Calculated properties

Compound; System; Functional; Remark; Bond length W-H [Å]; Shortest bond length W-W [Å]; Longest bond length W-W [Å]; Bond length W-N (to the adsorbate) [Å]
bare W(110); "surface W atom (bonded to H and 10 W, and to N of the adsorbate; 0.1 Å above the adsorbate-free surface's top heavy atom) beside the adsorbed product of the step aniline → NHPh* + H* (aniline dissociates at a bond to H), coverage 0.88 per nm²"; r2SCAN+rVV10; the product may have lower forms; 2.03; 2.71; 3.25; 2.35